[PBEsol] tetragonal Mg₂Pt₉Sb in P4/mmm, Li_Mg defect, 1/8 substitution: density of states within about 0.4 eV of the Fermi level = 0.610 states/eV per atom